Crystal & Symmetry & System & Method & Work function [eV] \\
\hline
HfZrAs2S2 & Imm2 & (100) surface, 3.6 Å film & PBEsol & 3.98 \\